Calculated properties

Calculations on Al on C's site in C [Fd-3m] (charge +1, spin 1, about C3v symmetry, nucleus: C with 3 C at 1.49 to 1.50 Å and 1 Al at 1.81 Å, with the most spin, mean of 3 alike) with PBEsol on HSE06 geometries (remark: probably depends on the cell's size) yield an A_iso(¹³C) of 6.12 MHz, a b(¹³C) (where A∥ = a + 2b) of 10.6 MHz and an atomic spin population (Voronoi partitioning) of 0.176 electrons. Calculations on B on Si's site next to a vacancy of C in 4H-SiC [P63mc] (4H polytype, charge 0, spin 1/2, on the hexagonal site of C and the quasi-cubic site of Si, about Cs symmetry, nucleus: C with 4 Si at 1.88 to 1.89 Å, 4.83 Å from the atom with the most spin, mean of 2 alike) with HSE06 hybrid DFT yield an A_iso(¹³C) of 26.1 MHz, a b(¹³C) (where A∥ = a + 2b) of 2.79 MHz, an atomic spin population (Voronoi partitioning) of 0.033 electrons, a s contribution to the site's PAW-sphere spin magnetisation of 0.004 electrons and a local p-channel spin population (PAW-sphere projection) of 0.013 electrons. Calculations on a hydrogen interstitial defect paired with a carbon substitutional in diamond cubic Si (charge 0, spin 1/2, about C3v symmetry, nucleus: C with 1 H at 1.12 Å and 3 Si at 1.97 Å, part of the defect, 3.26 Å from the atom with the most spin) with PBEsol on HSE06 geometries yield an A_iso(¹³C) of 81.3 MHz, a b(¹³C) (where A∥ = a + 2b) of 4.43 MHz and an atomic spin population (Voronoi partitioning) of 0.049 electrons. Calculations on a carbon interstitial defect in w-AlN (charge +1, spin 1/2, about Cs symmetry, nucleus: C with 1 N at 1.24 Å and 2 Al at 1.95 to 1.96 Å, part of the defect, 1.24 Å from the atom with the most spin) with PBEsol on HSE06 geometries yield an A_iso(¹³C) of -12.5 MHz, a b(¹³C) (where A∥ = a + 2b) of 32.0 MHz and an atomic spin population (Voronoi partitioning) of 0.276 electrons. Calculations on C on O's site next to P on Si's site in alpha-quartz SiO2 [P3221] (charge +1, spin 1, about C1 symmetry, nucleus: C with 1 P at 1.71 Å and 1 Si at 1.82 Å, part of the defect and with the most spin) with r2SCAN on HSE06 geometries (remark: in a test radical the isotropic part was over 25% off the all-electron value) yield an A_iso(¹³C) of 176 MHz and a b(¹³C) (where A∥ = a + 2b) of -38.0 MHz.